DFT results

wurtzite ZnO (space group P63mc), S on O's site next to S on O's site, charge +1, spin 1/2, about Cs symmetry, nucleus: Zn with 3 O at 1.94 to 1.95 Å and 1 S at 2.29 Å, 2.29 Å from the atom with the most spin, mean of 2 alike
functional: HSE06
remark: this charge is never the stable one; the isotropic part lacks core polarization
isotropic hyperfine coupling constant of ⁶⁷Zn: -5.89 MHz
axial hyperfine parameter b(⁶⁷Zn) (where A∥ = a + 2b): -0.52 MHz

InGaZnO4 (space group P2/m), Ir on Ga's site, Ga and Zn ordered in rows, charge 0, spin 1, about Cs symmetry, nucleus: Zn with 4 O at 1.96 to 2.00 Å, 3.44 Å from the atom with the most spin, mean of 2 alike
functional: DD-PBE0 on HSE06 geometries
remark: the isotropic part lacks core polarization
isotropic hyperfine coupling constant of ⁶⁷Zn: 3.31 MHz
axial hyperfine parameter b(⁶⁷Zn) (where A∥ = a + 2b): 0.48 MHz

tetragonal SrTiO3 (space group I4/mcm), Zn on Ti's site, charge -1, spin 1/2, about C1 symmetry, nucleus: Zn with 6 O at 2.04 to 2.15 Å, part of the defect, 2.15 Å from the atom with the most spin
functional: DD-PBE0 on HSE06 geometries
remark: this charge is never the stable one; some of the distortion may be the host's own; the isotropic part lacks core polarization
isotropic hyperfine coupling constant of ⁶⁷Zn: -9.49 MHz
axial hyperfine parameter b(⁶⁷Zn) (where A∥ = a + 2b): 3.20 MHz

alpha-GaN, Zn$_\text{Ga}$-Mg$_\text{Ga}$ associate, charge 0, spin 1, about Cs symmetry, nucleus: Zn with 4 N at 1.97 to 2.08 Å, part of the defect, 2.08 Å from the atom with the most spin
functional: DD-PBE0 on HSE06 geometries
remark: probably depends on the cell's size; the isotropic part lacks core polarization
isotropic hyperfine coupling constant of ⁶⁷Zn: -29.9 MHz
axial hyperfine parameter b(⁶⁷Zn) (where A∥ = a + 2b): 2.51 MHz